formula  case  theory  remark  result
α-cristobalite SiO2(101) with 4.9 single silanols per nm²  surface O atom (bonded to Si, and to Ru of the adsorbate; accepting an H bond from O; 0.4 Å below the adsorbate-free surface's top heavy atom) beside the adsorbed product of the step O-Ru(C5H5)* + N2H4 → O-Ru(NHNH2)* + CpH (earlier: RuCp2 binds at O-H and loses Cp as CpH), coverage 0.61 per nm²  PBEsol ΔSCF on r²SCAN+rVV10 geometries  its lab check passed, but had no case like this; the product may have lower forms  E_B(O 1s) (adsorbate-free surface E_vac = 0, calibrated to one experimental line) 536.13 eV; O 1s CLS relative to the substrate component -1.81 eV
hydroxylated monoclinic HfO2 (-111) facet with 2.3 terminal OH and 2.3 μ-OH groups per nm²  surface O atom (bonded to 2 H and Hf; donating an H bond to O; 0.1 Å above the adsorbate-free surface's top heavy atom) beside intact adsorbed ZrCl4, coverage = 0.76/nm2  r²SCAN ΔSCF on r²SCAN+rVV10 geometries  its lab check passed, but had no case like this; at best metastable, as a reacted form is lower; a bond of the surface opens  E_B(O 1s) (adsorbate-free surface E_vac = 0, calibrated to one experimental line) 538.86 eV; O 1s CLS relative to the substrate component 3.65 eV; initial-state O 1s chemical shift referenced to the substrate signal 1.79 eV; screening component of the substrate-referenced oxygen 1s binding-energy shift 1.86 eV
Al2O3(0001) (α phase, clean surface)  surface O atom (bonded to 3 Al, and to Ti of the adsorbate; 0.1 Å below the adsorbate-free surface's top heavy atom; one of 3 alike) beside intact adsorbed Ti(OiPr)4, coverage = 0.73/nm2  PBEsol ΔSCF on r²SCAN+rVV10 geometries  its lab check passed, but had no case like this  E_B(O 1s) (adsorbate-free surface E_vac = 0, calibrated to one experimental line) 535.77 eV; O 1s CLS relative to the substrate component 0.31 eV